Calculated properties

Calculations on a (100) slab of Ca1 Cl4 Cs1 Rb1 (I4mm) (5.3 Å film) with PBEsol yield a surface energy of 0.15 J/m2.